Simulation summary

Rb2Tl2GeO4 [P2_1/m] was studied in r2SCAN + SOC, where its r2SCAN gap with SOC equals 2.05 eV.